First-principles data

- free-standing ZrO$_{2}$ slab (parent phase: polar orthorhombic Pca21, orientation: (111), cation layers: 5), polar axis along c, under -1.5% biaxial strain, 1 OH⁻ adsorbed on the positive surface and 1 H⁺ on the negative surface per 44 Å² cell: r2SCAN+rVV10 (remark: not checked against measurements) average bond distance in metal layer 1 counting from the positively polarised surface 2.140 Å, average bond distance in metal layer 2 counting from the positively polarised surface 2.138 Å, average bond distance in metal layer 3 counting from the positively polarised surface 2.138 Å, average bond distance in metal layer 4 counting from the positively polarised surface 2.137 Å, average bond distance in metal layer 5 counting from the positively polarised surface 2.115 Å
- free-standing (100)-oriented anatase TiO$_{2}$ film (I41/amd, 8 cation layers thick), ε$_{∥}$ = +2% (biaxial), no surface passivation: r2SCAN+rVV10 (remark: not checked against measurements) bond length averaged over cation layer 1 as counted from each of the two surfaces 1.889 Å, bond length averaged over cation layer 2 as counted from each of the two surfaces 1.962 Å, bond length averaged over cation layer 3 as counted from each of the two surfaces 1.944 Å, bond length averaged over cation layer 4 as counted from each of the two surfaces 1.957 Å
- free-standing Hf$_{0.5}$Zr$_{0.5}$O$_{2}$ slab (parent phase: polar orthorhombic Pca21, orientation: (111), cation layers: 5), peroxide-forming O adatoms at a coverage of 4 per 45 Å² on each side, polar axis along [001], Hf and Zr on alternating planes: r2SCAN+rVV10 (remark: not checked against measurements) average bond distance in metal layer 1 counting from the positively polarised surface 2.150 Å, average bond distance in metal layer 2 counting from the positively polarised surface 2.122 Å, average bond distance in metal layer 3 counting from the positively polarised surface 2.130 Å, average bond distance in metal layer 4 counting from the positively polarised surface 2.134 Å, average bond distance in metal layer 5 counting from the positively polarised surface 2.138 Å
- free-standing HfO$_{2}$ slab (parent phase: polar orthorhombic Pca21, orientation: (101), cation layers: 8), P along c, adsorption of 1 OH⁻ on the P+ surface and 1 H⁺ on the P− surface per 36 Å²: r2SCAN+rVV10 (remark: not checked against measurements) average bond distance in metal layer 1 counting from the positively polarised surface 2.071 Å, average bond distance in metal layer 2 counting from the positively polarised surface 2.159 Å, average bond distance in metal layer 3 counting from the positively polarised surface 2.141 Å, average bond distance in metal layer 4 counting from the positively polarised surface 2.132 Å, average bond distance in metal layer 5 counting from the positively polarised surface 2.132 Å, average bond distance in metal layer 6 counting from the positively polarised surface 2.131 Å
- free-standing (110) film of 3 cation layers cut from zinc blende (F-43m) GaN, Miller indices referred to a 4.5 × 4.5 × 4.5 Å cell, clean surface: r2SCAN+rVV10 (remark: not checked against measurements) bond length averaged over cation layer 1 as counted from each of the two surfaces 1.876 Å, bond length averaged over cation layer 2 as counted from each of the two surfaces 1.958 Å
- (11$\bar{2}$0)-cut slab of B4 (wurtzite, P63mc) AlN with 10 cationic layers and vacuum on both sides, adsorbate density 1 HCl/27 Å² on each face: r2SCAN+rVV10 (remark: not checked against measurements) bond length averaged over cation layer 1 as counted from each of the two surfaces 1.888 Å, bond length averaged over cation layer 2 as counted from each of the two surfaces 1.878 Å, bond length averaged over cation layer 3 as counted from each of the two surfaces 1.892 Å, bond length averaged over cation layer 4 as counted from each of the two surfaces 1.887 Å, bond length averaged over cation layer 5 as counted from each of the two surfaces 1.888 Å
- freestanding 6-cation-layer (100) slab cleaved from bulk C2/m β-Ga$_{2}$O$_{3}$, 12.2 × 3.0 × 5.8 Å cell setting, -2% equibiaxial strain, adsorbate-free: r2SCAN+rVV10 (remark: not checked against measurements) bond length averaged over cation layer 1 as counted from each of the two surfaces 1.907 Å, bond length averaged over cation layer 2 as counted from each of the two surfaces 1.917 Å, bond length averaged over cation layer 3 as counted from each of the two surfaces 1.921 Å
- isolated slab of 4 cation layers cleaved from bulk Fm-3m fluorite CeO$_{2}$ parallel to (111), adsorbate-free: r2SCAN+rVV10 (remark: not checked against measurements) bond length averaged over cation layer 1 as counted from each of the two surfaces 2.342 Å, bond length averaged over cation layer 2 as counted from each of the two surfaces 2.348 Å